Within ωB97M-V/SMD//B3LYP-D4, the transition state in the aqueous cleavage of the Al-O bond of AlCl2(H2O)-OAl(OH)2(H2O) (a cluster model of Al2O3) by OH⁻ (3 further explicit waters, etchant at 1 mol/L, hydrolysis; at this point: Al-O breaks) is found to have an Al-O WBO (bond to leaving group) of 0.13, an IAO charge on the central Al atom of 1.21 e and an IAO charge q(O) of the leaving atom of -0.93 e.